[DFT-LDA] BaSrMgAs2 (Cm): cell volume per atom = 29.3 Å³/atom
[BEEF-vdW] Heusler GdPd2In, (001) in-plane biaxial strain of +2% (remark: without LO-TO splitting): highest optical phonon frequency at Γ = 134 cm-1
[HSE] wurtzite gallium(III) arsenide (P63mc): theoretical lowest direct bandgap = 1.377 eV [expt.: GaAs (zincblende, F-43m): band gap = 1.43 eV]
[r²SCAN] K2Sn2Se5O (P1): mass per unit volume = 3.945 g cm⁻³, average distance from each atom to its closest neighbor = 2.469 Å, lattice constant a = 7.054 Å, unit cell dimension b = 7.426 Å, c-axis lattice parameter = 7.494 Å, mean O-site bond distance (CN = 2) = 1.955 Å